Calculated properties

blue gold (AuIn₂), Mg on the Au site, 1 in every 8 substituted / HISS / mean density of states in a window of roughly ±0.4 eV centred on EF: 0.297 states/eV per atom
neptunium silicide NpSi₃ [P4/mmm, no. 123], Hf on the Np site, 1 in every 8 substituted / HISS / mean density of states in a window of roughly ±0.4 eV centred on EF: 0.352 states/eV per atom / spin polarization around the Fermi energy: 5.01 % / largest local magnetic moment (spin contribution): 3.252 μB
MnAl (manganese aluminum) [P4/mmm, no. 123] / HSE / mean density of states in a window of roughly ±0.4 eV centred on EF: 0.366 states/eV per atom / spin polarization around the Fermi energy: -45.29 % / largest local magnetic moment (spin contribution): 3.912 μB [experimental value: MnAl (τ, P4/mmm): ordered moment 1.94 μB (for Mn)]
Ta2NbB6 [P-31m], Zr substituting for Ta, 1 in 6 / r2SCAN+SOC / mean density of states in a window of roughly ±0.4 eV centred on EF: 0.298 states/eV per atom
TiNbMo₂ intermetallic [P4/mmm, no. 123], Pb on the Mo site, 1 in every 16 substituted / r2SCAN+rVV10 / mean density of states in a window of roughly ±0.4 eV centred on EF: 1.009 states/eV per atom
Cu3ZnAl2 [Imma], neutral Cu vacancy (14-fold site), 24-atom cell / HSE / mean density of states in a window of roughly ±0.4 eV centred on EF: 0.151 states/eV per atom
Ti₃IrRh₂ intermetallic [P4/mmm, no. 123] / r²SCAN / mean density of states in a window of roughly ±0.4 eV centred on EF: 0.974 states/eV per atom
V2Ru3Ir3 [Pm] / HSE / mean density of states in a window of roughly ±0.4 eV centred on EF: 0.714 states/eV per atom
TiAu₂Al intermetallic [Fm-3m, no. 225] / WC / mean density of states in a window of roughly ±0.4 eV centred on EF: 0.653 states/eV per atom
Y₂PtZn₃ intermetallic [Pmm2, no. 25] / OFR2 / mean density of states in a window of roughly ±0.4 eV centred on EF: 0.623 states/eV per atom
L21 Co₂FeSi, Cd on the Co site, 1 in every 16 substituted / GGA-PBEsol / mean density of states in a window of roughly ±0.4 eV centred on EF: 1.028 states/eV per atom / spin polarization around the Fermi energy: -64.13 % / net spin magnetization integrated over the cell: 40.31 μB / largest local magnetic moment (spin contribution): 2.711 μB
tantalum niobium nitride Ta₃Nb₂N₅ [P-6m2, no. 187], neutral Ta-on-Nb antisite defect, 40-atom host supercell / GGA-PBEsol / mean density of states in a window of roughly ±0.4 eV centred on EF: 0.114 states/eV per atom